Computed values

YCa$_2$S$_3$ (P-3m1, #164) (under uniaxial strain of +3% in the [0001] direction) was studied in PBEsol, where its lowest optical phonon frequency at Γ (imaginary shown as negative) equals 115.2 cm⁻¹.
ordered Hf$_{0.75}$Zr$_{0.25}$N (Pmm2, #25) was studied in r2SCAN+rVV10, where its average volume per atom equals 11.6 Å3/atom.